How well do first-principles methods describe V5Si3 (P63/mcm)?

Lattice constant a: calculated: GGA-PBE 7.116 Å; GGA-PBEsol 7.054 Å; r²SCAN 7.086 Å | experiment: 7.135 Å (hexagonal, Mn5Si3 type, phase marked (C) in the table); 7.121 Å (hexagonal, stabilized by carbon, boron or nitrogen); 7.141 Å (Mn5Si3 type, carbon-stabilised); 7.12 Å (D8_8)
Density: calculated: GGA-PBE 5.31 g/cm³; r²SCAN 5.36 g/cm³; GGA-PBEsol 5.466 g/cm³ | experiment: 5.27 g/cm³ (hexagonal, stabilized by carbon, boron or nitrogen)
Lattice constant c: calculated: r²SCAN 4.798 Å; GGA-PBE 4.835 Å; GGA-PBEsol 4.779 Å | experiment: 4.842 Å (hexagonal, Mn5Si3 type, phase marked (C) in the table)